RuP3 (P-1) | r²SCAN+D3(BJ) | calculated band gap: 1.2 eV
tetragonal RhNi₄Cu₄ (I4/mmm) | DFT-PBEsol | calculated band gap: 0.0 eV